r²SCAN run on CaGaIO6 [P-31c] finished: energy offset between the first and second valence bands = 0.00 eV